Computed values

monoclinic HfO2 (P2_1/c), technetium dopant on a hafnium site, charge +2, spin 1/2, about C1 symmetry, nucleus: Tc with 7 O at 1.82 to 2.27 Å, part of the defect and with the most spin; DD-PBE0 on HSE06 geometries (remark: not checked against measurements); quadrupole coupling eQVzz/h of ⁹⁹Tc: 62.7 MHz
C (Fd-3m), Tc on C's site, charge +1, spin 1, about Td symmetry, nucleus: Tc with 12 C at 1.84 to 2.58 Å, part of the defect and with the most spin; HSE06 hybrid DFT (remark: not checked against measurements); quadrupole coupling eQVzz/h of ⁹⁹Tc: 0.00 MHz
wurtzite GaN (P63mc), Tc on Ga's site, charge +1, spin 1/2, about Cs symmetry, nucleus: Tc with 4 N at 1.92 to 2.01 Å, part of the defect and with the most spin; HSE06 hybrid DFT (remark: not checked against measurements); quadrupole coupling eQVzz/h of ⁹⁹Tc: -46.3 MHz; field-gradient asymmetry η: 0.06